{"formula": "amorphous InGaZnO4", "case": "O atom (bonded to 2 In and 1 Ga; to 1 In and 2 Ga without the defect; 2.09 Å from the defect) at an O vacancy (charge +2; the missing O was bonded to 1 In and 2 Ga; nearest metals In at 2.1 Å, Ga at 2.6 Å, Ga at 2.7 Å, Ga at 2.8 Å and Zn at 3.0 Å)", "xc": "r²SCAN", "remark": "such values missed their lab check; a learned potential made the glass; includes a lasting rearrangement of the glass", "¹⁷O quadrupolar coupling constant C_Q [MHz]": 5.69, "quadrupolar asymmetry parameter η_Q": 0.79}